cyclo[CH(SiI)CHCHCHCH] adsorbed on Sc/Si-terminated ScSi(010) (axes c < a < b) by rev-vdW-DF2 (remark: some starts fell apart, so it may be short-lived) -> shortest I–Sc bond length between adsorbate and surface 3.01 Å, shortest Si(adsorbate)–Si(surface) bond length 2.70 Å, shortest Si–Sc bond length between adsorbate and surface 2.75 Å, intramolecular I–Si bond length of the adsorbed species 2.83 Å, intramolecular Si–C bond length of the adsorbed species 2.02 Å, maximum C-C bond length within the adsorbate 1.48 Å